| compound | case | functional | remark | result |
|---|---|---|---|---|
| the gas-phase dissociation GaF(OH)⁺ → Ga(OH) + F⁺ | - | ωB97M-V//ωB97X-D3(BJ) | not checked against measurements | dissociation energy at 0 K 12.07 eV |
| fluorinated (111)-oriented slab of bixbyite In2O3 with 3.4 × 10¹⁴ fluorine atoms per cm² | ligand transfer F* + BCl3 → Cl* + BFCl2, which hands Cl to a top In atom (originally bonded to 3 O and 3 F), simulation cell with a 1.78 nm² cross-section parallel to the surface | r2SCAN+rVV10 | - | length of the new Cl-In bond in the product 2.62 Å |